Simulation summary

DFT-PBEsol gives vacancy-assisted diffusion of substitutional Ge on Ni sites in fcc Ni (path: the lowest for long-range travel) a migration barrier of 1.23 eV. PBEsol on r2SCAN geometries gives Cd diffusing by the vacancy mechanism in Al1 N2 Ti1 [I4₁/amd, tetragonal] (ordered-alloy cell, substitutional defect at N as a complex with a N monovacancy) (remark: not checked against measurements; activation energies built on it missed their lab check) a migration barrier (within the (001) plane) of 3.36 eV and a upper bound on the migration barrier (in all three dimensions) of 3.58 eV. DFT-PBEsol predicts that diffusion of the pair of substitutional Ru and a vacancy on Al sites along the Σ5 (310)[001] symmetric tilt grain boundary in L12 Al3Sc (remark: not checked against measurements) has a migration barrier (along [001]) of 2.45 eV, a migration barrier (along [1-30]) of 3.61 eV, a migration barrier in the easiest direction minus the bulk's of 0.45 eV and a migration barrier in the easiest direction minus the bulk's, plus the segregation energy of -2.11 eV. DFT-r2SCAN gives Ir interstitial migration in Mo1 N1 [Pnma, orthorhombic] (cell edges ordered b < c < a) (remark: not checked against measurements; the perfect host can distort, which makes this less sure) a migration barrier (along [010]) of 2.11 eV, a migration barrier (within the (100) plane) of 2.41 eV, a migration barrier (in all three dimensions) of 2.59 eV and a solution energy at the highest saddle (against bulk Ir) of 10.61 eV. RPBE on r2SCAN geometries gives Pd migration by the vacancy mechanism in RhAl [Pm-3m] (on Al's site, paired with a vacancy of Al) (remark: not checked against measurements; an upper bound; activation energies built on it missed their lab check) a migration barrier (in all three dimensions) of 2.79 eV and a top of the highest hop in which the guest moves (above the lowest guest-vacancy pair) of 1.60 eV. DFT-PBEsol predicts that diffusion of the F interstitial or interstitialcy in bulk WC-type TaN (remark: not checked against measurements) has a migration barrier of 3.27 eV. PBEsol on r2SCAN geometries predicts that vanadium interstitial migration in B2 Zr1 [P6/mmm, hexagonal] (remark: not checked against measurements) has a migration barrier (within the (001) plane) of 0.94 eV and a migration barrier (in all three dimensions) of 0.96 eV. DFT-r2SCAN gives Ca interstitial migration in rhombohedral LaAlO₃ (path: the lowest for long-range travel along one line, charge +2) (remark: an unconfirmed saddle; not checked against measurements) a migration barrier of 1.41 eV. DFT-r2SCAN predicts that Au interstitial migration in cubic GaP (path: the lowest for long-range travel, charge -1) (remark: not checked against measurements) has a migration barrier of 1.09 eV. PBEsol on r2SCAN geometries gives Mg interstitial migration in Ni3 Si1 [Pm3̄m, cubic] (remark: not checked against measurements) a migration barrier (in all three dimensions) of 1.74 eV and a solution energy at the highest saddle (against bulk Mg) of 5.89 eV. RPBE on r2SCAN geometries predicts that Mo interstitial migration in Si2 Ti1 [Cmcm, orthorhombic] (cell edges ordered a < c < b) (remark: not checked against measurements) has a migration barrier (along [100]) of 2.13 eV, a migration barrier (within the (010) plane) of 2.13 eV, a upper bound on the migration barrier (in all three dimensions) of 3.24 eV and a solution energy at the highest saddle (against bulk Mo) of 5.45 eV. optB86b-vdW on r2SCAN geometries predicts that Be migration by the interstitial mechanism in Ti [P63/mmc] (remark: not checked against measurements; activation energies built on it missed their lab check) has a migration barrier (along [001]) of 0.45 eV and a migration barrier (in all three dimensions) of 0.50 eV.